Simulation summary

We ran DFT-r2SCAN on ScZr₃ (Pmm2, no. 25) and found that its Sc-site V_zz is 1.96 ×10²¹ V/m², its η_Q(Sc) is 0.72, its unsigned quadrupole coupling constant (QCC) of Sc is 10.5 MHz and its highest NQR transition frequency for Sc is 2.12 MHz. When SrIrSi2 (Cmcm) is calculated with DFT-r2SCAN, the plasma frequency is 4.84 eV, the root-mean-square Fermi velocity is 6.58 ×10⁵ m/s, the resistivity–mean free path product (ρλ) is 14.4 ×10⁻¹⁶ Ω m², the minimum unscreened plasma frequency is 3.02 eV, the highest plasma frequency ω_p in any direction is 6.32 eV and the ρ × λ (best axis) is 8.27 ×10⁻¹⁶ Ω m².